[optB88-vdW] ZrHfSe2Te2 (space group P-3m1), under biaxial strain of -1% in the (0001) plane: N(E) within ~0.2 eV of EF = 0.275 states/eV per atom, E_strain = 2.122 meV/atom, average in-plane stress (tensile positive) = -1.104 GPa
[WC] Nb-Pd-Pt compound NbPdPt (space group I4mm) (remark: doubtful: differences from other cells or methods may come from unequal k-meshes, smearings or other settings): lowest Γ-point phonon frequency excluding acoustic modes (imaginary reported as negative) = 130.5 cm^-1
[HISS] AgFeS2 (silver iron sulfide) (space group I-4): theoretical minimum direct band gap = 2.617 eV, max. atomic spin moment ms = 3.891 μ_B
[r2SCAN] Cd2Li2Na2Se3S (space group C2) (remark: without LO-TO splitting): highest-frequency Γ mode without LO–TO splitting = 374 cm^-1